| crystal | space group | functional | remark | enthalpy of formation [eV atom⁻¹] | observed |
|---|---|---|---|---|---|
| Ba6MgSr2 | Cm | PET-MAD-S 1.6 (machine-learned potential) | - | 0.0 | - |
| NO2SrTa | Ima2 | SCAN | doubtful: it includes the strain energy of another functional's geometry | -2.7 | - |
| AuGa2Pt2 | P4/mbm | HSE06 | doubtful: it includes the strain energy of another functional's geometry | -0.6 | - |
| La4PtSSeTe | Imma | rMS-RPBEl | doubtful: it includes the strain energy of another functional's geometry | -1.6 | - |
| Ag3La4Pd | P4/mmm | r²SCAN+rVV10 | - | -0.4 | - |
| CoNiTe4 | C2/m | PBEsol | doubtful | -0.3 | - |
| CuO | I4/m | PBEsol | - | -0.5 | CuO (tenorite, C2/c): formation enthalpy = -157.3 kJ/mol (298 K) |
| K3OBr | P4/mbm | SevenNet-0 (machine-learned potential) | - | -1.4 | - |
| Co4Hf3In4Ni4Zr | P-43m | SevenNet-l3i5 (machine-learned potential) | - | -0.4 | - |
| Cl6In2LaTl | R3 | r2SCAN | doubtful: it relaxed to a cell whose proportions differ from the given one's by over 8% | -1.7 | - |
| Y2ScIn2 | P4/mbm | r2SCAN | - | -0.5 | - |
| BaCa3Pd | I4mm | SCAN+rVV10 | doubtful: it includes the strain energy of another functional's geometry | -0.3 | - |